First-principles data

Task: estimate the rev-vdW-DF2 result for the band of the bend of CH bonded to two C and Hf (the 6th highest in wavenumber of 6 such; 3 modes per cell) at the reacting site after the step Si-H* + HfCp(NMe2)3 → Si-Hf(C5H5)(NMe2)2* + HNMe2 on Si(100)-(2×1) with the dangling bond of each dimer atom saturated by H (1.2 nm² cell) (remark: the product may have lower forms).
Answer: intensity-weighted average harmonic wavenumber 785 cm-1